First-principles data

Within rev-vdW-DF2//r2SCAN+rVV10, the reaction Si-H* + RuCpEt(CO)2 → Si-Ru(C5H5)(CO)2* + C2H6 (RuCpEt(CO)2 = dicarbonyl(cyclopentadienyl)(ethyl)ruthenium) on H-terminated Si(100)-(2×1), one H per surface dimer atom (1.18 nm² supercell) (remark: not checked against measurements) is found to have a reaction energy (from the separated reactants to the adsorbed products) of -1.91 eV, a reaction energy (from the separated reactants to the separated products) of -1.68 eV and a desorption energy of the gaseous product of 0.22 eV.
Within r2SCAN ΔSCF on r2SCAN+rVV10 geometries, an N atom (in C6H18N3Sn; bonded to 2 C and Sn, and to Hf of the surface) of the adsorbed product of the step O-H* + Sn(NMe2)4 → O-Sn(NMe2)3* + HNMe2 on surface-hydroxylated m-HfO2(001) (7.6 OH_br/nm²) (adsorption density 0.95 nm⁻²) (remark: its lab check passed, but had no case like this; the product may have lower forms) is found to have a core-level N 1s binding energy (from the vacuum level of the adsorbate-free surface, calibrated to one measured line) of 403.22 eV.
Co at the Σ5 (310)[001] symmetric tilt grain boundary in fcc Rh (substituting for Rh, 4.38 solute atoms per nm²) was studied in r2SCAN (remark: the solute changed the boundary's structure), where its shortest Co-Rh distance equals 2.34 Å, its Bader charge of the Co solute equals 0.46 e, its expansion normal to the boundary, relative to the clean one equals -0.15 Å and its magnetic moment of the Co solute equals 2.16 μB.
Within r2SCAN+rVV10, tetragonal (P42/nmc) Hf0.5Zr0.5O2 with Ti on 6.25% of the cation sites (clamped to the polar phase's (111) plane at 0% biaxial strain, in its own lowest orientation, one quasi-random Hf15Zr15Ti2O64 cell) (remark: not checked against measurements) is found to have a shortest edge of the pseudocubic cell of 5.068 Å, a middle edge of the pseudocubic cell of 5.073 Å and a longest edge of the pseudocubic cell of 5.202 Å.
CH3N(CH)CH2CN(CH)CH3* → CH3N(CH)CCH2* + CH3NCH* on Al/Co-terminated CoAl(110) was studied in rev-vdW-DF2, where its C-N distance in the transition state (breaking bond) equals 1.90 Å, its magnitude of the transition state's imaginary frequency (rigid slab) equals 352 cm-1, its net Bader charge on the adsorbate in the transition state equals -1.37 e and its zero-point correction to the forward barrier equals -0.05 eV.
The reaction H2O(g) → OH* + H* (dissociative adsorption; OH goes to the In rest atom and H to the In adatom) at an adatom and the nearest rest atom (bare In and bare In) on clean InN(0001)-2×2 with In adatoms (1.30 nm² cell) was studied in rev-vdW-DF2//r2SCAN+rVV10 (remark: r2SCAN+rVV10 missed its lab check on barriers; its electronic state is in doubt), where its transition-state energy (relative to the separated reactants) equals 0.03 eV.
the gas-phase reaction Ga(acac)3 + NH3 → Ga(NH2)(acac)2 + Hacac (acac: acetylacetonato) was studied in PBE0-D3(BJ) (remark: not checked against measurements), where its reaction enthalpy at 298 K equals 79.3 kJ/mol and its reaction entropy at 298 K and 1 bar equals 67 J/(mol K).
Within HSE06 ΔSCF, the mean line of the regular Si atoms inside the amorphous SiO2 in a stack of non-crystalline SiO2 on the (001) plane of beta-phase Ga2O3 (remark: one small model of the interface) is found to have a core-level Si 2p binding energy (from the valence band maximum of β-Ga2O3, calibrated to one measured line) of 99.67 eV.
Within LAK on r2SCAN geometries, a Ga atom (bonded to 4 O at 1.81 to 1.87 Å) in amorphous 5:1:6 indium-gallium-zinc oxide (no defects, quench #1) (remark: such values missed their lab check; a learned potential made the glass; the sign means little, as η is near 1) is found to have a quadrupole coupling C_Q of ⁷¹Ga of -12.4 MHz.
The reaction N-SiCl3* + H → N-SiCl2* + HCl (ligand's removal by a hydrogen atom; following N-H* + SiCl4 → N-SiCl3* + HCl; the grafted Si is bonded to one NH of the surface) on (0001) surface of β-Si3N4 covered by 6.0 NH2 and 6.0 NH per nm² (1.50 nm² surface cell) was studied in transition-state theory on RPBE//r2SCAN+rVV10 (remark: not checked against measurements; a lower path may exist), where its log10 of the rate of crossing the barrier in s⁻¹ (from the gas at 1 Torr, per free site, 100 °C) equals -1.1, its log10 of the rate of crossing the barrier in s⁻¹ (from the gas at 1 Torr, per free site, 200 °C) equals 0.3, its log10 of the rate of crossing the barrier in s⁻¹ (from the gas at 1 Torr, per free site, 300 °C) equals 1.2 and its log10 of the rate of crossing the barrier in s⁻¹ (from the gas at 1 Torr, per free site, 400 °C) equals 1.9.
CH3I surface species on a NiSi2(111) slab with silicon termination was studied in RPBE//rev-vdW-DF2 (remark: the same calculation in rev-vdW-DF2 missed its lab check), where its adsorption energy (negative if bound) equals 0.10 eV and its formation energy (against CH4(g), HI(g) and H2(g)) equals 0.84 eV.
the 180° ferroelectric domain wall parallel to (010) in the polar orthorhombic (Pca2_1) phase of Hf0.5Zr0.5O2 (with the tetragonal pattern kept and the polar layers in register, cations ordered in planes that alternate along c, at -3% biaxial strain across the polar axis) was studied in HSE06 on r2SCAN+rVV10 geometries (remark: not checked against measurements), where its wall energy equals 397.2 mJ/m² and its barrier for the whole wall to move one step (with oxygen staying in its cation tetrahedron) equals 42.3 mJ/m².
the F_O defect in melt-quenched amorphous InGaZnO4 (quench rate: 270 K/ps) (at an O site with original bond lengths of 1.89, 1.95 and 2.10 Å (Zn–O) and 2.17 Å (In–O)) was studied in HSE06 (remark: a learned potential made the glass; not checked against measurements; one site in one model; includes a lasting rearrangement of the glass), where its transition level below conduction band (+1/-1) equals -0.12 eV.
the gas-phase dissociation FeCpH⁻ → FeCp⁻ + H was studied in ωB97M-V//ωB97X-D3(BJ) (remark: not checked against measurements), where its dissociation energy at 0 K equals 3.23 eV.
An oxygen vacancy in sinoite (Si2N2O) (charge 0, atom: N with 3 Si at 1.73 to 1.76 Å, 2.5 Å from the defect) was studied in r2SCAN ΔSCF (remark: such values missed their lab check), where its core-level N 1s binding-energy shift (relative to the perfect crystal) equals -0.05 eV, its initial-state part of the N 1s shift (relative to the perfect crystal) equals 0.17 eV and its final-state (screening) part of the N 1s shift (relative to the perfect crystal) equals -0.22 eV.
Within harmonic transition-state theory on r2SCAN+rVV10//rev-vdW-DF2, the reaction SiI2* → SiI* + I* on Si-terminated Mo3Si(110) (remark: the same calculation in rev-vdW-DF2 missed its lab check on barriers; no saddle, and the path may rise further) is found to have a log10 of the forward rate constant in s⁻¹ (200 °C) of 11.9, a log10 of the forward rate constant in s⁻¹ (300 °C) of 11.9, a log10 of the forward rate constant in s⁻¹ (400 °C) of 12.0, a log10 of the backward rate constant in s⁻¹ (300 °C, per site at unit coverages) of 10.6 and a log10 of the reaction probability per collision from the gas (300 °C) of 0.0.
scission of surface-bound CHCCH into surface-bound CHC and CH on Ir(111) was studied in r2SCAN+rVV10//rev-vdW-DF2 (remark: the same calculation in rev-vdW-DF2 missed its lab check), where its activation barrier from the adsorbed reactant equals 1.29 eV.
Within r2SCAN-D4//ωB97X-D3(BJ), the gas-phase dissociative ionization e⁻ + ZnEt(vinyl) → ZnEt + C2H3⁺ + 2 e⁻ (remark: not checked against measurements) is found to have a thermochemical threshold energy at 0 K of 11.91 eV.
Hf(NO3)4 adsorbed on a full inhibitor layer of bis(dimethylamino)dimethylsilane (bound by SiMe2(NMe2)2 + H* → SiC4H12N* + C2H7N; 2.1 per nm²), less one molecule per cell, on OH-terminated amorphous SiO2 (4.1 OH nm⁻²) (1.45 nm² supercell) was studied in HSE06-D3(BJ)//r2SCAN+rVV10 (remark: not checked against measurements; one patch of a glass that a learned potential made; the reference layer relaxed to a lower form; the slab has a lower form), where its molecular adsorption energy (negative if bound) equals -0.81 eV.
Within harmonic transition-state theory on rev-vdW-DF2, Al(CH3)Cl* → AlCl* + CH3* on Al-terminated Al3Ti(110) (remark: this method missed its lab check on barriers) is found to have a log10 of the forward rate constant in s⁻¹ (200 °C) of 7.6, a log10 of the forward rate constant in s⁻¹ (300 °C) of 8.4, a log10 of the forward rate constant in s⁻¹ (400 °C) of 9.0 and a log10 of the backward rate constant in s⁻¹ (300 °C, per site at unit coverages) of 12.1.
Within HSE06 on r2SCAN geometries, an O atom (bonded to 2 Ga and 1 Zn; 2.72 Å from the defect) at interstitial H (charge +1; as a hydroxyl; nearest metals Ga at 2.3 Å, Zn at 2.4 Å, Zn at 2.7 Å, Zn at 2.7 Å and Ga at 3.2 Å) in amorphous 1:3:2 indium-gallium-zinc oxide (remark: such values missed their lab check; a learned potential made the glass) is found to have a quadrupole coupling C_Q of ¹⁷O of 3.65 MHz.
Within r2SCAN+rVV10, polar orthorhombic (Pca21) HfO2 with Yb on 12.5% of the cation sites and compensating vacancies on 3.12% of the O sites (fully relaxed, single Hf28Yb4O62 SQS) is found to have a mean static permittivity (at fixed strain) of 21.9, a static permittivity along the long axis a (at fixed strain) of 18.9, a static permittivity along b (at fixed strain) of 21.9 and a static permittivity along the polar axis c (at fixed strain) of 24.9.
Within RPBE on rescaled r2SCAN geometries (VASP), Cu on Al's site at the antiphase boundary on (111) in Al3Sc [Pm-3m] (R = 1/2[1-10]) (remark: not checked against measurements) is found to have a segregation energy (on the site nearest the fault plane, negative if bound) of 0.258 eV and a segregation energy (on the lowest site near the fault, negative if bound) of 0.138 eV.
A complex of an oxygen vacancy and nitrogen incorporated on the oxygen sublattice in wurtzite ZnO (charge +2, spin 1/2, about Cs symmetry, nucleus: O with 4 Zn at 1.94 to 1.97 Å, 3.29 Å from the atom with the most spin, mean of 2 alike) was studied in r2SCAN on HSE06 geometries (remark: in a test radical the isotropic part was over 25% off the all-electron value), where its isotropic ¹⁷O hyperfine coupling a equals -1.17 MHz and its axial ¹⁷O hyperfine coupling b (A∥ = a + 2b) equals -2.65 MHz.